formula	space group	theory	remark	heat of formation [eV/atom]
trigonal GeSnS2Te2	#164	PET-OMat-S (machine-learned potential)	doubtful: it includes the strain energy of another functional's geometry	-0.01